OH-terminated amorphous HfO2 (6.7 OH nm⁻²), reaction C5H10F3OSi* + H* → C5H11F3OSi at a full inhibitor layer of (dimethylamino)dimethyl(3,3,3-trifluoropropyl)silane (bound by SiMe2(C2H4CF3)(NMe2) + H* → SiC5H10F3* + C2H7N; 1.7 per nm²), 1.19 nm² periodic slab model
functional: r2SCAN+rVV10
remark: one patch of a glass that a learned potential made
net Bader charge of the reacting Hf atom at the TS: 2.70 e
net Bader charge of the reacting H atom at the TS: 0.66 e

clean ruthenium (0001) surface, reaction HfCl4 → HfCl3* + Cl* at a full inhibitor layer of p-toluidine (bound by toluidine → C7H8N* + ½ H2; 1.9 per nm²), less one molecule per cell,, 1.57 nm² periodic slab model
functional: r2SCAN+rVV10
net Bader charge of the reacting Hf atom at the TS: 2.22 e
net Bader charge of the reacting Cl atom at the TS: -0.58 e